Computed values

When a Ga atom (with a share of the trapped electrons; neighbours O at 1.85, 1.92 and 1.93 Å; nearest metal Ga at 2.42 Å; 3.63 Å from the defect) at interstitial H (charge -1; as a hydroxyl; nearest metals Zn at 2.5 Å, Ga at 2.7 Å, In at 2.9 Å, Ga at 3.3 Å and Ga at 3.6 Å) in low-density a-InGaZnO4 (ρ = 5.24 g/cm³) is calculated with HSE06 on r2SCAN geometries (remark: such values missed their lab check; a learned potential made the glass; metals trap two of the electrons, and in HSE06 such forms are almost never as stable as charge +1; includes a lasting rearrangement of the glass), the quadrupole coupling C_Q of ⁷¹Ga is -31.3 MHz and the field-gradient asymmetry η is 0.11.